With r²SCAN, we obtain for cubic germanium (Ge) (Fd-3m) (compressive loading in the [111] direction, uniaxial stress state) a stored elastic energy at 20% strain in compression of 429.3 meV per atom.